First-principles data

Compound & Space group & System & Theory & WF [eV] \\
\hline
YPd$_3$Se$_4$ (310) surface & Pm$\bar{3}$n & - & r2SCAN+rVV10 & 5.2 \\
BaRh (101) surface & Pnma & - & DFT-r2SCAN & 2.0 \\
RaPdZn (10$\bar{1}$0) surface & P6$_3$/mmc & - & DFT-r2SCAN & 3.2 \\
LiCu$_2$P$_2$ (100) surface & I4/mmm & - & r2SCAN+rVV10 & 4.3 \\
Th$_2$CN (10$\bar{1}$7) surface & R$\bar{3}$m & - & DFT-r2SCAN & 2.2 \\
CaTh$_2$N$_3$ (01$\bar{1}$2) surface & P$\bar{3}$m1 & - & DFT-PBE & 2.0 \\
Pd$_3$CdH$_2$ (021) surface & Cmmm & - & DFT-r2SCAN & 4.9 \\
Sc$_2$OsTl (111) surface & Fm$\bar{3}$m & - & r2SCAN+rVV10 & 3.8 \\
Li$_3$Pt$_2$ (01$\bar{1}$2) surface & R$\bar{3}$m & - & DFT-PBE & 3.2 \\
Li$_3$Te$_2$ (112) surface & P4/nmm & - & DFT-r2SCAN & 4.8 \\
Ir2Pt3Ga & C2/m & (001) surface & DFT-r2SCAN & 5.4 \\
HfAu2 & I4/mmm & (001) surface & r2SCAN+rVV10 & 5.4 \\
CuTi2TaS6 & R-3 & (2-1-16) surface & r2SCAN+rVV10 & 5.0 \\
Ir$_2$CuAl (110) surface & Fm$\bar{3}$m & - & DFT-r2SCAN & 5.1 \\
Pa$_3$Al (100) surface & I4/mmm & - & r2SCAN+rVV10 & 3.6 \\
B19 WIr (001) surface & - & - & DFT-r2SCAN & 5.1 \\
ruthenium monoboride (11$\bar{2}$1) surface & P$\bar{6}$m2 & - & DFT-r2SCAN & 4.5 \\
nickel digermanide (111) surface & Fm$\bar{3}$m & no spin & r2SCAN+rVV10 & 4.6 \\
AcPd$_2$Si$_2$ (100) surface & I4/mmm & - & DFT-r2SCAN & 3.8 \\
LiNiGa$_2$ (111) surface & Fm$\bar{3}$m & no spin & r2SCAN+rVV10 & 3.5 \\
AcPd2B & Cmcm & (001) surface & DFT-r2SCAN & 2.0 \\
KRu$_2$P$_2$ (001) surface & I4/mmm & - & DFT-PBE & 1.3 \\
Pr$_2$MgNi$_2$ (201) surface & P4/mbm & no spin & DFT-r2SCAN & 3.0 \\
NaNi$_2$As$_2$ (001) surface & C2/m & no spin & DFT-r2SCAN & 2.4 \\
VCr & P4/nmm & (001) surface, no spin & DFT-PBE & 4.0 \\
B2 YRh & Pm-3m & (111) surface & r2SCAN+rVV10 & 3.4 \\
Ba$_3$Ir$_4$Sn$_4$ (110) surface & I$\bar{4}$3m & - & r2SCAN+rVV10 & 2.4 \\
TbPtP (11$\bar{2}$2) surface & P$\bar{6}$m2 & - & DFT-r2SCAN & 3.8 \\
AcPt2Sn2 & I4/mmm & (101) surface & DFT-r2SCAN & 3.0 \\
Hf$_2$Re (001) surface & I4/mmm & - & DFT-PBE & 3.6 \\
TiAsTe (011) surface & Immm & - & DFT-r2SCAN & 5.0 \\
Pt5Si2 & C2/c & (31-1) surface & DFT-r2SCAN & 5.3 \\